First-principles data

At the r2SCAN-D4//ωB97X-D3(BJ) level, gaseous HfCl(NH3)⁻ (triplet, anion of: amminechlorohafnium) (remark: the singlet is spin-contaminated, so the true gap is probably about twice this; a ground state's spin is unsure; more diffuse functions might bind the anion more) shows an electronic energy of the singlet relative to the triplet of 0.11 eV.

According to r2SCAN meta-GGA, a dangling-bond center P2O≡In• near the interface between Al$_2$O$_3$ and an In-terminated InP(001) substrate (0.5 Å into the InP from interface 1, the upper cation-terminated (001) face of InP against Al2O3, total charge +1, reaction: In-H + H in a bond of the channel → bare In + H2) (remark: one path at one site in one model; the bonds that change differ from those named; an end point may not be fully relaxed; the path dips below its start; not checked against measurements) has an energy of the initial state relative to the neutral dangling bond alone, H2 in the gas and a hole at the valence edge of InP of -1.26 eV.

At the r2SCAN+rVV10//rev-vdW-DF2 level, Al(N(CH$_3$)$_2$)2(acac)* → Al(N(CH$_3$)$_2$)(acac)* + N(CH$_3$)$_2$* on the Al/Co-terminated CoAl(110) surface (acac: acetylacetonate) (remark: this method puts whole depositions too far uphill; the slab's lower magnetic state isn't used) shows a reaction energy (each species adsorbed separately) of -0.09 eV.

According to HSE06 on r2SCAN geometries, an O atom (neighbours Ga at 1.83 Å (which has 3 O), Zn at 1.92 Å (4 O), Zn at 1.97 Å (4 O); 3.63 Å from the defect) at an O vacancy holding one H (charge 0; as H on metal; the missing O was bonded to 1 Ga and 3 Zn; nearest metals Ga at 2.0 Å, Zn at 2.0 Å, Zn at 2.3 Å, Zn at 2.6 Å and Ga at 3.5 Å) in amorphous Ga-Zn oxide (Ga:Zn = 1:2) (remark: a learned potential made the glass; this form is never the stable one in HSE06) has a net s spin on the atom (in its PAW sphere) of 0.009 electrons and a net p spin on the atom (in its PAW sphere) of 0.063 electrons.

According to HSE06 ΔSCF on r2SCAN geometries, a Ga atom (neighbours O at 1.85, 1.89 and 1.93 Å; H at 1.69 and 1.81 Å; nearest metal Ga at 3.15 Å; 1.57 Å from the defect) at an O vacancy holding two H (charge 0; as two H on metals; the missing O was bonded to 3 Ga; nearest metals Ga at 1.6 Å, Ga at 1.8 Å, Ga at 2.7 Å, Ga at 2.8 Å and Ga at 3.4 Å) in a-Ga$_2$O$_3$ (remark: not checked against measurements; a learned potential made the glass) has a core-level Ga 2p binding-energy shift (relative to its element's mean in the defect-free film) of 0.07 eV.

At the LAK on r2SCAN geometries level, an In atom (neighbours O at 2.05, 2.13, 2.13, 2.22 and 2.29 Å; nearest metal Ga at 3.27 Å; 2.25 Å from the defect) at an O vacancy (charge +1; the missing O was bonded to 4 In; nearest metals In at 2.2 Å, In at 2.3 Å, In at 2.3 Å, In at 2.4 Å and In at 3.6 Å) in a-In-Ga-O (cation ratio In:Ga = 3:1) (remark: not checked against measurements; a learned potential made the glass; it may ionize in a larger cell; the isotropic part lacks core polarization; this form is never the stable one in HSE06) shows an isotropic ¹¹⁵In hyperfine coupling of 466 MHz, a principal ¹¹⁵In hyperfine value (smallest in size) of 444 MHz, a principal ¹¹⁵In hyperfine value (middle in size) of 446 MHz and a principal ¹¹⁵In hyperfine value (largest in size) of 508 MHz.

According to r2SCAN+rVV10, SiH2I2 adsorbed on a full inhibitor layer of aniline (bound by aniline → C6H6N* + ½ H2; 4.5 per nm²), less one molecule per cell, on bare TiN(100) slab (1.78 nm² cell) has a shortest distance from the molecule's I to the surface's Ti of 3.09 Å, a height of the precursor's Si above the undisturbed layer's top heavy atom of -2.4 Å and a net Bader charge of the adsorbed molecule of 0.03 e.

According to r2SCAN meta-GGA, Cu3Au-type HfRh$_3$ (r2SCAN structure) has a mean Fermi velocity of 5.73 ×10⁵ m/s.